Ni(111) (clean surface), ordered monolayer of the carboxylic acid C12H24O2 (R-COOH → RCOO* + ½ H2, R = undecyl), 3.85 molecules per nm², 1 per cell | r2SCAN+rVV10 on rev-vdW-DF2 geometries (remark: not checked against measurements; uncertain by about 0.2 μB) | change in the ferromagnetic slab's spin moment on coating: 0.2 μB per molecule